When a Ru interstitial defect (Ruᵢ) in galena (PbS) is calculated with r²SCAN+rVV10, the distance from the Ru atom to its nearest neighbour, S (charge +3) is 2.38 Å.